r2SCAN predicts that Mg at the Σ9 symmetric tilt grain boundary with [1-10] tilt axis and (221) habit plane in fcc Ir (substituting for Ir 0.6 Å from the boundary plane, one solute atom per 0.89 nm²) (remark: this method missed its lab check) has an energy change on moving the solute from a substitutional site in bulk Ir to the segregation site of 0.44 eV.
RPBE predicts that Mn at the Ir/TiN coincidence phase boundary with (111) planes facing each other and N-terminated TiN (one solute atom per 1.02 nm², matched at 16:13 surface cells, rotated by 13.9°, TiN strained by 0.8% and 0.8%) (remark: not checked against measurements; an idealized interface, with no sites tried inside the TiN) has a solute binding energy at the most stable site relative to a substitutional site in bulk Ir, negative if bound of -0.61 eV.
r2SCAN gives molybdenum at the coincidence interface of iridium (111) with silicon-terminated 3C-SiC(111) (one solute atom per 0.77 nm², matched at 4:3 surface cells, rotated by 30°, SiC strained by 1.9% and 1.9%) (remark: not checked against measurements; an idealized interface, with no sites tried inside the SiC) a solute binding energy at the most stable site relative to a substitutional site in bulk Ir, negative if bound of -0.04 eV.
RPBE gives Cr at the Ir/SiO2 coincidence phase boundary, (111) plane of Ir against the O-terminated (0001) plane of α-quartz SiO2 (one solute atom per 0.83 nm², matched at 13:4 surface cells, rotated by 13.9°, SiO2 strained by -0.4% and -0.4%) (remark: not checked against measurements; an idealized interface, with no sites tried inside the SiO2; the partner has distorted) a solute binding energy at the most stable site relative to a substitutional site in bulk Ir, negative if bound of -0.93 eV.
r2SCAN predicts that Cu at the coincidence boundary between Ir (111) and hexagonal wurtzite AlN (000-1) terminated by N (one solute atom per 0.77 nm², matched at 4:3 surface cells, rotated by 30°, AlN strained by 1% and 1%) (remark: not checked against measurements; an idealized interface, with no sites tried inside the AlN) has a solute binding energy at the most stable site relative to a substitutional site in bulk Ir, negative if bound of -0.55 eV.
r2SCAN predicts that P segregant at the N-terminated Ir(111)/WC-type TaN(0001) coincidence interface (one solute atom per 1.02 nm², matched at 16:13 surface cells, rotated by 13.9°, TaN strained by 2.7% and 2.7%) (remark: not checked against measurements; an idealized interface, with no sites tried inside the TaN) has a solute binding energy at the most stable site relative to a substitutional site in bulk Ir, negative if bound of -2.62 eV.
RPBE gives Zr at the coincidence interface of Ir(111) with β-Si3N4(0001) (one solute atom per 1.60 nm², matched at 25:3 surface cells, rotated by 30°, Si3N4 strained by 3.2% and 3.2%) (remark: not checked against measurements; an idealized interface, with no sites tried inside the Si3N4) a solute binding energy at the most stable site relative to a substitutional site in bulk Ir, negative if bound of -1.50 eV.